1. TiAgAl2 (I-4m2), (100) surface, 7.8 Å film: PBEsol surface formation energy 1.77 J/m2
2. Ta3WMo (C2/m), (010) surface, 6.8 Å film: SevenNet-0 (machine-learned potential) surface formation energy 2.79 J/m2
3. Y-Cu-Bi compound YCuBi2 (P4/nmm, No. 129), (1 0 0) facet, film 4.5 angstroms in thickness: PBEsol surface formation energy 0.63 J/m2
4. Ca-Mg-Al compound Ca3Mg2Al (P4/mmm, No. 123), (1 1 0) facet, film 8.1 angstroms in thickness: LDA (remark: doubtful: it includes the strain energy of another functional's geometry) surface formation energy 0.73 J/m2
5. Sc-Ti-Ni compound ScTiNi (Pnma, No. 62), (0 0 1) facet, film 3.7 angstroms in thickness: r2SCAN+rVV10 surface formation energy 1.89 J/m2
6. Co-Cu-Al compound CoCuAl3 (R3m, No. 160), (11-20) facet, film 5.5 angstroms in thickness: HSE06 (remark: doubtful: it includes the strain energy of another functional's geometry) surface formation energy 1.17 J/m2
7. ZnLi2GeO4 (Pmn21, No. 31), (0 1 0) facet, film 11.0 angstroms in thickness: r2SCAN surface formation energy 0.56 J/m2
8. hafnium niobium antimonide HfNb2Sb (Cmcm, No. 63), (0 0 1) facet, film 3.6 angstroms in thickness: AM05 (remark: doubtful: it includes the strain energy of another functional's geometry) surface formation energy 2.09 J/m2
9. Sr2TeBr2 (P-3m1, No. 164), (11-20) facet, film 9.5 angstroms in thickness: PBEsol surface formation energy 0.43 J/m2
10. hafnium niobium titanium carbide HfNbTi3C5 (I4mm, No. 107), (1 1 0) facet, film 4.4 angstroms in thickness: PBEsol surface formation energy 1.97 J/m2
11. Ca2O2Cl3 (C2/m), (010) surface, 4.0 Å film: r2SCAN surface formation energy 0.29 J/m2
12. HgCu2SiS3Se (Cm, No. 8), (0 1 0) facet, film 15.5 angstroms in thickness: HSE06 surface formation energy 0.39 J/m2
13. Fe5CoNi4 (P4/m), (110) surface, 7.9 Å film: SevenNet-l3i5 (machine-learned potential) surface formation energy 2.47 J/m2
14. Ta-W-Mo compound Ta6WMo5 (Immm, No. 71), (0 0 1) facet, film 20.3 angstroms in thickness: r2SCAN surface formation energy 2.87 J/m2
15. Ba3CrN3 (P63/m), (0001) surface, 13.5 Å film: PBEsol surface formation energy 0.58 J/m2
16. Ti-Rh compound Ti2Rh (I4/mmm, No. 139), (0 0 1) facet, film 9.7 angstroms in thickness: r2SCAN-L (remark: doubtful: it includes the strain energy of another functional's geometry) surface formation energy 2.72 J/m2